Compound, System, Method, Direction-averaged hole mass mh (harmonic mean) [m_0]
BiSnSbTe₄, atomically thin sheet, WC, 0.670